Calculated properties

formula & system & method & activation barrier relative to the adsorbed reactant [eV] & saddle-point energy with respect to the gaseous reactant [eV] \\
\hline
elementary step HCpEt* → CpEt* + H* on the (110) surface of molybdenum & EtCpH: 1-ethylcyclopentadiene & RPBE//rev-vdW-DF2 & 0.28 & -0.53 \\